Calculated properties

Crystal; Case; Functional; Remark; C_Q (e²qQ/h) of ²H [MHz]; Quadrupolar asymmetry parameter ηQ
low-density non-crystalline InGaZnO₄ (mass density 5.24 g/cm³); "H atom (of a hydroxyl; nearest O at 0.977 and 1.99 Å; its O has Zn at 2.03 Å (which has 5 O), In at 2.14 Å (3 O)) at interstitial H (charge -1; as a hydroxyl; nearest metals Zn at 2.5 Å, Ga at 2.5 Å, In at 2.6 Å, In at 2.7 Å and Zn at 3.0 Å)"; DFT (r2SCAN); "such values missed their lab check, which had only other elements; a learned potential made the glass; metals trap two of the electrons, and in HSE06 such forms are almost never as stable as charge +1; includes a lasting rearrangement of the glass"; 0.259; 0.01